Calculated properties

* Fe2Ni3O8Sn (space group P2/m): r2SCAN+U volume 11.0 Å³ per atom